Within HSE06 on r²SCAN geometries, an O atom (neighbours In at 2.22 Å (which has 4 O), In at 2.23 Å (5 O), In at 2.28 Å (5 O), In at 2.48 Å (6 O); 2.76 Å from the defect) at an O vacancy holding one H (charge 0; as H on metal; the missing O was bonded to 4 In; nearest metals In at 1.9 Å, In at 2.3 Å, Zn at 2.6 Å, In at 2.8 Å and In at 2.9 Å) in amorphous 10:1:1 indium-gallium-zinc oxide (remark: a learned potential made the glass; it may ionize in a larger cell; this form is never the stable one in HSE06) is found to have a s-channel spin population in the atom's projector augmented-wave sphere of 0.006 electrons and a p component of the local spin magnetization in the PAW sphere of 0.083 electrons.